First-principles data

When Ni$_5$Cu$_4$ (space group I4/mmm) is calculated with MACE-MPA-0 (machine-learned potential), the lowest zone-center optical phonon frequency (negative if imaginary) is 147.1 cm⁻¹.
We ran PBEsol on AgZn$_4$ (space group C2/m) and found that its lowest zone-center optical phonon frequency (negative if imaginary) is 80.08 cm⁻¹.
We ran PET-OMat-S (machine-learned potential) on Mg$_2$Zn$_3$SSe$_4$ (space group Imm2) and found that its lowest zone-center optical phonon frequency (negative if imaginary) is 51.17 cm⁻¹.
When Ni3Cu2Al3 (space group P-1) is calculated with PBEsol, the lowest zone-center optical phonon frequency (negative if imaginary) is 92.31 cm⁻¹.
We ran PBEsol on Y$_3$Sc$_2$InN$_6$ (space group Cmmm) and found that its lowest zone-center optical phonon frequency (negative if imaginary) is -103.1 cm⁻¹.
We ran PBEsol on MnPtCu$_2$ (space group I4/mmm) and found that its lowest zone-center optical phonon frequency (negative if imaginary) is 154.2 cm⁻¹.
When BiSbSeTe$_2$ (space group Cm) is calculated with PET-OMat-S+D3(BJ) (machine-learned potential), the lowest zone-center optical phonon frequency (negative if imaginary) is 35.35 cm⁻¹.
When CsHgFCl$_2$ (space group P2$_1$/m) is calculated with PBEsol, the lowest zone-center optical phonon frequency (negative if imaginary) is 25.86 cm⁻¹.
When Rh$_4$NiZn (space group C2/m) is calculated with PET-OMat-S (machine-learned potential), the lowest zone-center optical phonon frequency (negative if imaginary) is 104.2 cm⁻¹.
When BeZnTe$_2$ (space group Cm) is calculated with MACE-MPA-0 (machine-learned potential), the lowest zone-center optical phonon frequency (negative if imaginary) is 46.21 cm⁻¹.
We ran PBEsol on CdAlSbSe (space group R3m) and found that its lowest zone-center optical phonon frequency (negative if imaginary) is 41.32 cm⁻¹.
When Ta$_2$WSi$_2$ (space group P4/mbm) is calculated with PBEsol, the lowest zone-center optical phonon frequency (negative if imaginary) is 95.01 cm⁻¹.
We ran MACE-MPA-0 (machine-learned potential) on Cr$_4$SnS$_8$ (space group F$\bar{4}$3m) and found that its lowest zone-center optical phonon frequency (negative if imaginary) is 83.95 cm⁻¹.
We ran PBEsol on Au$_2$SnSb (space group R3m) and found that its lowest zone-center optical phonon frequency (negative if imaginary) is 65.08 cm⁻¹.
We ran PBEsol on Ti$_4$VPd$_3$ (space group P4/mmm) and found that its lowest zone-center optical phonon frequency (negative if imaginary) is 67.26 cm⁻¹.
When La3As2S (space group P-3m1) is calculated with PET-MAD-S 1.6 (machine-learned potential), the lowest zone-center optical phonon frequency (negative if imaginary) is 75.27 cm⁻¹.